DFT results

According to RS-DDH, tetragonal NaGaO2 (sodium metagallate) (I-42d) has a computed largest E_g near the Fermi energy of 5.731 eV and a computed E_LUMO − E_HOMO of 5.731 eV.
According to r2SCAN, a neutral Zn-site vacancy (site 2 of 5) in monoclinic Cd1 S5 Se1 Zn5 (Cm) (36-atom cell, chemical potentials of the pure elements) has a formation energy E_f of 4.4 eV.
According to r2SCAN, orthorhombic Al3 Ga1 In3 P7 (Imm2) has a computed largest E_g near the Fermi energy of 1.642 eV and a computed E_LUMO − E_HOMO of 1.642 eV.
According to PBEsol, triclinic Co6 Ir5 Ni1 W4 (P1) (near configuration) has a density of states within about 0.4 eV of the Fermi energy of 0.760 states/eV per atom, a spin polarization ratio near the Fermi energy of -2.10 %, a net spin magnetic moment per cell of 3.83 Bohr magnetons and a largest atomic spin magnetic moment of 0.683 Bohr magnetons.